Simulation summary

According to RPBE//rev-vdW-DF2, CH2OH* → CHOH* + H* on the Sc/Si-terminated ScSi(010) surface (lattice constants c < a < b) has an activation barrier from the adsorbed reactant of 1.88 eV. At the r2SCAN+rVV10//rev-vdW-DF2 level, SiCl3I(ads) → SiCl3(ads) + I(ads) on Si-terminated NbSi2(10-12) (remark: the same calculation in rev-vdW-DF2 missed its lab check) shows an activation barrier from the adsorbed reactant of 0.31 eV and an energy of the transition state relative to the gas-phase reactant of -0.25 eV. At the optB88-vdW//rev-vdW-DF2 level, SiHI3(ads) → SiHI2(ads) + I(ads) on Si-terminated CoSi2(111) (remark: the same calculation in rev-vdW-DF2 missed its lab check) shows an activation barrier from the adsorbed reactant of 0.48 eV and an energy of the transition state relative to the gas-phase reactant of -0.32 eV. At the rev-vdW-DF2 level, the decomposition of Ir(CH2CHCH)* to Ir* + CH2CHCH* over silicon-terminated IrSi(011) (indexed with b < a < c) (remark: this method missed its lab check; the surface itself rearranges) shows an activation barrier from the adsorbed reactant of 1.20 eV. According to rev-vdW-DF2, the reaction CH3OH* → CH3O* + H* on Mo(110) precovered with 1.7 PhEt per nm² (1.75 nm² cell, PhEt: ethylbenzene) (remark: this method missed its lab check on clean surfaces' barriers; the search may have missed a lower arrangement of the layer) has an activation barrier from the adsorbed reactant of 0.15 eV and a reverse activation barrier from the separately adsorbed products of 1.73 eV. According to optB88-vdW//rev-vdW-DF2, Ta(CH3OH)(CH3O)N(ads) → Ta(CH3O)N(ads) + CH3OH(ads) on ε-TaN(10-11) (N termination) (remark: the same calculation in rev-vdW-DF2 missed its lab check; the barrier may be far too high, as the path may not begin at the reactant's lowest pose) has an activation barrier from the adsorbed reactant of 0.76 eV. According to r2SCAN+rVV10//rev-vdW-DF2, the reaction AlH2(N(CH3)3)* → AlH(N(CH3)3)* + H* on Al/Sc-terminated Al3Sc(111) (remark: the same calculation in rev-vdW-DF2 missed its lab check) has an activation barrier from the adsorbed reactant of 0.34 eV. According to r2SCAN+rVV10//rev-vdW-DF2, the surface reaction CH2CHCC(ads) → CHCHCC(ads) + H(ads) on the Mo/N-terminated (001) plane of β-Mo2N (remark: the same calculation in rev-vdW-DF2 missed its lab check; the program warned about an electronic state) has an activation barrier from the adsorbed reactant of 0.57 eV. At the r2SCAN+rVV10//rev-vdW-DF2 level, the reaction AlHI* → AlH* + I* on Al-terminated θ-CuAl2(001) (remark: the same calculation in rev-vdW-DF2 missed its lab check) shows an activation barrier from the adsorbed reactant of 0.28 eV. At the optB88-vdW//rev-vdW-DF2 level, the reaction CH3NH* → CH3N* + H* on Ni-terminated δ-Ni2Si(100) (axes b < a < c) (remark: the same calculation in rev-vdW-DF2 missed its lab check) shows an activation barrier from the adsorbed reactant of 1.48 eV. According to optB88-vdW//rev-vdW-DF2, the reaction Ru(PhEt)(chd)* → Ru(cyclo[C(CHCH3)CHCHCHCHCH])(chd)* + H* on Ru(10-11) (PhEt: ethylbenzene, chd: 1,3-cyclohexadiene) (remark: the same calculation in rev-vdW-DF2 missed its lab check) has an activation barrier from the adsorbed reactant of 0.60 eV and an energy of the transition state relative to the gas-phase reactant of -1.51 eV. At the RPBE//rev-vdW-DF2 level, CH2C(CH2)N(a) → CH2CN(a) + CH2(a) at the Si-terminated NiSi2(111) surface shows an activation barrier from the adsorbed reactant of 1.90 eV. According to optB88-vdW//rev-vdW-DF2, the reaction Ti(CH3)(NH2)Cl3* → Ti(NH2)Cl3* + CH3* on N/Ti-terminated TiN(100) (remark: the same calculation in rev-vdW-DF2 missed its lab check) has an activation barrier from the adsorbed reactant of 1.04 eV. According to RPBE//rev-vdW-DF2, the reaction CH3CH2CH2CH2* → CH3CH2CHCH2* + H* on Rh(111) has an activation barrier from the adsorbed reactant of 0.50 eV. According to r2SCAN+rVV10//rev-vdW-DF2, SiCl2F2(a) → SiClF2(a) + Cl(a) on NiSi(111)-Ni/Si (remark: the same calculation in rev-vdW-DF2 missed its lab check) has an activation barrier from the adsorbed reactant of 0.66 eV and an energy of the transition state relative to the gas-phase reactant of 0.29 eV. According to r2SCAN+rVV10//rev-vdW-DF2, the reaction SiCl3I* → SiCl2I* + Cl* on Si-terminated PtSi(011) (axes b < a < c) (remark: the same calculation in rev-vdW-DF2 missed its lab check; further bonds break past the saddle) has an activation barrier from the adsorbed reactant of 0.46 eV and an energy of the transition state relative to the gas-phase reactant of -0.07 eV. At the r2SCAN+rVV10//rev-vdW-DF2 level, the elementary step SiHCl3* + * → SiHCl2* + Cl* on Ni(111) (remark: the same calculation in rev-vdW-DF2 missed its lab check; it probably has a faster way to split; the saddle is mainly another motion than the bond's breaking) shows an activation barrier from the adsorbed reactant of 0.28 eV and an energy of the transition state relative to the gas-phase reactant of -0.27 eV. According to RPBE//rev-vdW-DF2, CHOH* → HCO* + H* on the Si-terminated tetragonal WSi2(112) surface (remark: the surface itself rearranges) has an activation barrier from the adsorbed reactant of 0.74 eV. According to RPBE//rev-vdW-DF2, AlHCl2(ads) → AlCl2(ads) + H(ads) on Al-terminated RuAl(100) has an activation barrier from the adsorbed reactant of 1.06 eV and an energy of the transition state relative to the gas-phase reactant of -0.77 eV. According to RPBE//rev-vdW-DF2, the elementary step OCH(O)NCHO* + * → OCHNCHO* + O* on Cu(111) has an activation barrier from the adsorbed reactant of 0.34 eV. According to optB88-vdW//rev-vdW-DF2, the reaction CHNH* → CH* + NH* on Si/Ti-terminated C54-TiSi2(131) (axes a < b < c) (remark: the same calculation in rev-vdW-DF2 missed its lab check) has an activation barrier from the adsorbed reactant of 1.12 eV. According to rev-vdW-DF2, the reaction AlHCl* → AlH* + Cl* on Ir(111) (remark: this method missed its lab check; a bond is so stretched that an adsorbate may be little more than its pieces; the barrier may be far too high, as the path may not begin at the reactant's lowest pose) has an activation barrier from the adsorbed reactant of 1.38 eV. According to optB88-vdW//rev-vdW-DF2, the elementary step CH3CHCHC* + * → CH3CCHC* + H* on Co(0001) (remark: the same calculation in rev-vdW-DF2 missed its lab check) has an activation barrier from the adsorbed reactant of 0.51 eV. At the RPBE//rev-vdW-DF2 level, SiH3(ads) → SiH2(ads) + H(ads) on Si-terminated Mo3Si(110) (remark: the top lies below the separated reactants or products) shows an activation barrier from the adsorbed reactant of 0.10 eV. According to r2SCAN+rVV10//rev-vdW-DF2, CH2OH(a) → CH2(a) + OH(a) on the (110) face of CsCl-prototype RuSi terminated by both Ru and Si (remark: the same calculation in rev-vdW-DF2 missed its lab check) has an activation barrier from the adsorbed reactant of 0.46 eV. At the rev-vdW-DF2 level, the splitting of surface-bound SiH3 into surface-bound SiH2 and one hydrogen adatom on the molybdenum/silicon-terminated (110) face of tetragonal MoSi2 (remark: this method missed its lab check) shows an activation barrier from the adsorbed reactant of 0.22 eV. At the r2SCAN+rVV10//rev-vdW-DF2 level, AlHF(a) → AlH(a) + F(a) on CoAl(110)-Al/Co (remark: the same calculation in rev-vdW-DF2 missed its lab check; the slab's lower magnetic state isn't used) shows an activation barrier from the adsorbed reactant of 1.65 eV. At the r2SCAN+rVV10//rev-vdW-DF2 level, Ta(CH3)3(a) → Ta(CH3)2(a) + CH3(a) at the Si-terminated TaSi2(10-12) surface (remark: the same calculation in rev-vdW-DF2 missed its lab check; the surface itself rearranges) shows an activation barrier from the adsorbed reactant of 0.55 eV. At the r2SCAN+rVV10//rev-vdW-DF2 level, Al(N(CH3)2)2* → Al(N(CH3)2)* + N(CH3)2* on the Al/Ir-terminated IrAl(110) surface (remark: the same calculation in rev-vdW-DF2 missed its lab check) shows an activation barrier from the adsorbed reactant of 0.93 eV. At the optB88-vdW//rev-vdW-DF2 level, the reaction SiCl3F* → SiCl2F* + Cl* on Si-terminated MnP-type RhSi(011) (axes b < a < c) (remark: the same calculation in rev-vdW-DF2 missed its lab check; further bonds break past the saddle) shows an activation barrier from the adsorbed reactant of 0.87 eV and an energy of the transition state relative to the gas-phase reactant of 0.33 eV. At the r2SCAN+rVV10//rev-vdW-DF2 level, the reaction SiH2I* → SiHI* + H* on Si-terminated ZrSi2(021) (axes c < a < b) (remark: the same calculation in rev-vdW-DF2 missed its lab check) shows an activation barrier from the adsorbed reactant of 0.57 eV. According to r2SCAN+rVV10//rev-vdW-DF2, the reaction Ti(CH3)2Cp2* → Ti(CH3)Cp2* + CH3* on Al-terminated Al3Ti(110) (remark: the same calculation in rev-vdW-DF2 missed its lab check; may include the slab's own magnetism; it probably has a faster way to split; an earlier saddle may be higher) has an activation barrier from the adsorbed reactant of 0.10 eV and an energy of the transition state relative to the gas-phase reactant of -0.58 eV.